DFT results

Be2YN2Cl [P-6m2] was studied in LDA, where its conduction-band effective mass equals 1.04 m_e.

ordered TiSi0.5Ge0.5 [#47] (-3% [001] uniaxial strain, lateral dimensions fixed) was studied in MACE-MPA-0 (machine-learned potential), where its strain energy Es equals 4.772 meV/atom and its axial stress under uniaxial loading (tensile positive) equals -3.348 GPa.

Within GGA-PBEsol, ordered Hf0.5Ti0.5O2 [#5] (ε_biax = -1% in the (001) plane) is found to have a unit cell dimension a of 5.432 Å, a unit cell dimension b of 5.439 Å, a c lattice constant of 5.735 Å, a calculated density of 6.443 g/cc, an average nearest-neighbor distance of 1.945 Å and a shortest Ti–neighbor distance in the first coordination shell of 1.909 Å. As measured, unstrained Hf0.5Ti0.5O2 (Pbcn) has a density of 7.21 g/cm³.

Ru2CeCaO6 [#155] (at 2 gigapascals) was studied in MACE-MPA-0 (machine-learned potential), where its volume per atom equals 11.8 A^3/atom.

Within GGA-PBE, Al7As2Sb5 [#160] is found to have a calculated energy gap of 0.34 eV.

Within LDA, InAgAuPd [#216] (ε_biax = +0.75% in the (111) plane) is found to have an electronic density of states near the Fermi level (within about 0.2 eV) of 0.317 states/eV per atom, a Fermi-surface average of vF of 11.65 10⁵ m/s, a strain energy Es of 1.652 meV/atom and a ⟨σ∥⟩ (tension positive) of 2.086 GPa.

NbFeSe4 [#8] (ε_biax = -1% in the (100) plane) was studied in PBE+D3(BJ), where its calculated energy gap equals 0.00 eV.

Within PW91, TiSiC2 [#156] (ε_biax = +2% in the (0001) plane) is found to have a calculated minimum direct band gap of 1.243 eV.

ordered Mg0.5Cd0.25Zn0.25O [#123] (ε_biax = -3% in the (001) plane) was studied in LDA (VWN) (remark: doubtful: so small a gap may close between the k-points), where its calculated energy gap equals 0.06 eV.

Within r²SCAN, Pb6SeTe5 [P-3m1] (-2% uniaxial strain along [11-20]) is found to have a unit cell dimension a of 4.572 Å, a c lattice constant of 22.62 Å, a calculated density of 8.048 g/cc, an average nearest-neighbor distance of 3.213 Å, a shortest Se–neighbor distance in the first coordination shell of 3.111 Å and a distance from selenium to the furthest atom in its first coordination sphere of 3.142 Å.

RuMn [#221] was studied in GGA-PBEsol, where its spin polarisation in the vicinity of the Fermi level equals 63.35 % and its maximum site-projected spin moment equals 2.845 μB.

Within r2SCAN+rVV10, ordered In0.5Al0.5P [#160] (+2.4% axial strain in the [11-20] direction) is found to have a directionally averaged hole effective mass (harmonic mean) of 0.288 m_e, a strain energy Es of 4.335 meV/atom and an axial stress under uniaxial loading (tensile positive) of 2.508 GPa.

Fe3Mo3ZrGe6 [#35] (sheared by +1.2% between the [010] and [100] axes) was studied in PET-OMat-S (machine-learned potential) (remark: not the ground state), where its strain energy Es equals 0.572 meV/atom and its shearing stress (τ) equals 1.005 GPa.

AlBP2 [#187] was studied in PBE+D3(BJ) (remark: doubtful), where its elastic tensor component C44 equals 7.25 GPa and its Poisson's ratio (Voigt–Reuss–Hill average) equals 0.309.

B1-MoN [#225] was studied in r²SCAN, where its formation enthalpy equals -0.08 eV atom⁻¹. As measured, MoN (phase not stated) has a formation enthalpy of -70 kJ/mol.

HfZrN2 [P-6m2] (+0.75% biaxial strain in the (10-10) plane) was studied in vdW-DF-C09, where its volume per atom equals 11.8 A^3/atom.